DFT results

freestanding ZrO₂ membrane with (111) faces and 6 cation layers, derived from the polar oIII polymorph (Pca2_1), polar axis c, with 1 × (OH⁻ added on the positive face and H⁺ added on the negative face), doped with 1 La for Zr and 1 interstitial H per 46 Å² cell, dopants in the outermost cation layer at the polarization's positive face by r²SCAN on r²SCAN+rVV10 geometries (remark: the same calculation in r2SCAN+rVV10 missed its lab check) → segregation energy relative to the film center (negative if favorable) -2.396 eV per La
a free-standing (110) film of 6 cation layers cut from rutile (P42/mnm) TiO2, 2×1 cell, bare, doped with 2 La for Ti and 1 O vacancy per 38 Å² cell, dopants in the second cation layer by one-shot HSE06 on r²SCAN+rVV10 orbitals and geometries (remark: the same calculation in r2SCAN+rVV10 missed its lab check) → segregation energy relative to the film center (negative if favorable) -0.047 eV per La